DFT results

HSE06 gives the hydrogen interstitial (H_i) in the vicinity of the SiO2–4H-SiC(11-20) interface (1.5 Å into the 4H-SiC from interface 1, bonded to 1 C + 1 Si at charge +1, bonded to 2 Si at charge -1) (remark: one site in one model; shallow levels aren't counted) a trap charge state in equilibrium with E_F at E_v of 4H-SiC of 1 e and a defect charge state with the Fermi level at the conduction band edge of 4H-SiC of -1 e.